Simulation summary

HfZrRu2N4 (P2/m) | LDA (remark: doubtful: the gap is so narrow that the bands may be inverted) | electron band mass 0.20 mₑ
Li4Ni (I4/mmm) | PBEsol (remark: doubtful: the average over energy may be far from the value at the Fermi level itself, and can even change the other way) | mean density of states in a window of roughly ±0.4 eV centred on E<sub>F</sub> 0.685 states/eV per atom
rock-salt ScN (Fm-3m) | PBEsol | ΔH<sub>f</sub> -2.09 eV/atom; vs lab value: formation enthalpy = -284.5 kJ/mol (single crystal, 298 K)
Pd<sub>2</sub>Ti (No. 139) | WC | calculated E<sub>gap</sub> 0.00 eV
Hf<sub>2</sub>Sn (No. 139) | vdW-DF3-opt1 | mean density of states in a window of roughly ±0.4 eV centred on E<sub>F</sub> 0.639 states/eV per atom
BaGaPd<sub>2</sub> (No. 166) | PBEsol | ΔH<sub>f</sub> -0.66 eV/atom
NY<sub>3</sub>Zn (No. 221) | r2SCAN | mean density of states in a window of roughly ±0.4 eV centred on E<sub>F</sub> 0.722 states/eV per atom
AlInN<sub>4</sub>Sc<sub>2</sub> (No. 6) | r2SCAN | a-axis length 5.244 Å | unit-cell edge length b 3.435 Å | lattice parameter c 6.015 Å | ρ<sub>calc</sub> 4.409 g/cc | mean nearest-neighbor separation 2.002 Å | angle β between the conventional lattice vectors a and c 90.15 deg
NiPtGe4 (P21212), 2 + 2 superlattice | PBEsol | cell volume per atom 16.3 Å³/atom
IrNbSi (No. 62) | PBEsol+DMFT | largest long-lived d-shell local moment in the paramagnetic state 0.068 μB | maximum equal-time d-shell moment 1.717 μB | quasiparticle mass renormalization 1.070
LaTaO4 (P2/c) | PBEsol | ρ<sub>calc</sub> 7.835 g/cc | mean nearest-neighbor separation 2.006 Å | a-axis length 5.299 Å | unit-cell edge length b 5.668 Å | lattice parameter c 5.458 Å | angle β between the conventional lattice vectors a and c 97.06 deg
LuS<sub>8</sub>Ta<sub>2</sub>Y (No. 10), 1 + 1 superlattice | BEEF-vdW | cell volume per atom 24.7 Å³/atom
CsLaS<sub>2</sub> (No. 166) | PBEsol | cell volume per atom 31.5 Å³/atom
Co<sub>2</sub>FeMnSi<sub>2</sub> (No. 26), 1 + 1 superlattice | r2SCAN | magnetic moment per atom 1.12 μB per atom
InIr<sub>5</sub> (No. 164) | MACE-MPA-0 (machine-learned potential) | B<sub>0</sub> 297 GPa
Ta6AlGa (Amm2), 1 + 1 superlattice | r2SCAN | average distance from Ga to its 12 nearest neighbors 2.914 Å
MgS<sub>2</sub>Zn (No. 156), 2 + 2 superlattice | PBEsol | cell volume per atom 20.8 Å³/atom
AsCu<sub>2</sub>PZr<sub>8</sub> (No. 89), 1 + 1 superlattice | MS-B86bl | mean density of states in a window of roughly ±0.4 eV centred on E<sub>F</sub> 0.893 states/eV per atom
Cu<sub>2</sub>Ni<sub>2</sub>RhTi (No. 115), 2 + 2 superlattice | PET-OMat-S (machine-learned potential) | VRH shear modulus G 80.02 GPa | Hill-averaged Young's modulus 209.4 GPa | Poisson's ratio (Voigt–Reuss–Hill average) 0.308 | polycrystalline longitudinal sound velocity 5.725 km/s | isotropic aggregate V<sub>S</sub> 3.013 km/s | Debye temperature Θ<sub>D</sub> from the average sound velocity 433.2 K
AuB<sub>4</sub>Mg (No. 191), 1 + 1 superlattice | HSE06 | calculated E<sub>gap</sub> 0.00 eV
SrCaCo4Ga4 (P2/c), 2 + 2 superlattice | HSE06 | ΔH<sub>f</sub> 0.02 eV/atom
CoIrMo<sub>2</sub> (No. 139) | r2SCAN | ΔH<sub>f</sub> -0.07 eV/atom
VCo3 (Pm-3m) | SevenNet-l3i5 (machine-learned potential) | ΔH<sub>f</sub> -0.20 eV/atom
HfMn<sub>2</sub>Nb (No. 123) | OFR2 | mean density of states in a window of roughly ±0.4 eV centred on E<sub>F</sub> 0.816 states/eV per atom | spin polarization around the Fermi energy -30.99 % | largest local magnetic moment (spin contribution) 0.390 μB
NbW<sub>3</sub> (No. 71) | rev-vdW-DF2 | mean density of states in a window of roughly ±0.4 eV centred on E<sub>F</sub> 0.427 states/eV per atom
AuBi<sub>2</sub>CuSr<sub>4</sub> (No. 129), 2 + 2 superlattice | r2SCAN | ΔH<sub>f</sub> -0.77 eV/atom
NaTbSe2 (R-3m) | PBEsol+SOC | largest local magnetic moment (spin contribution) 5.695 μB | maximum absolute site-resolved orbital moment m<sub>orb</sub> 1.311 μB
CoFe<sub>3</sub>Pd<sub>2</sub> (No. 10) | PET-OMat-S (machine-learned potential) | B<sub>0</sub> 160 GPa
PdV<sub>2</sub> (No. 129) | TASK | mean density of states in a window of roughly ±0.4 eV centred on E<sub>F</sub> 0.844 states/eV per atom
C<sub>2</sub>GaHf<sub>4</sub>In (No. 166), 2 + 2 superlattice | r2SCAN+SOC (remark: doubtful: it includes the strain energy of another functional's geometry) | ΔH<sub>f</sub> -0.83 eV/atom
TaNbFe2Ni4 (P4/mmm), 1 + 1 superlattice | SCAN (remark: doubtful: it includes the strain energy of another functional's geometry) | ΔH<sub>f</sub> -0.15 eV/atom
InK<sub>2</sub>O<sub>4</sub>Sc (No. 187), 2 + 2 superlattice | r2SCAN | cell volume per atom 14.1 Å³/atom